Mn at the coherent twin boundary of a Σ3 (111)[1-10] symmetric tilt bicrystal of fcc Ir, substitutional solute on the Ir site, 3.12 atoms nm⁻² by r2SCAN + Landauer transport (remark: this method missed its lab check on pure metals' clean boundaries; what a magnetic solute adds depends strongly on the functional; may not be converged) → spin-resolved specific resistance (spin up) 0.514 fΩ m², spin-down channel area-specific resistance 0.779 fΩ m²
RuAl (CsCl-type) Σ7(321)[-111] STGB with Co substituted for Al, solute concentration per unit boundary area: 1.0 nm⁻² by r2SCAN + Landauer transport (remark: this method missed its lab check on pure metals' clean boundaries; what a magnetic solute adds depends strongly on the functional; may not be converged) → spin-resolved specific resistance (spin up) 2.19 fΩ m², spin-down channel area-specific resistance 2.11 fΩ m²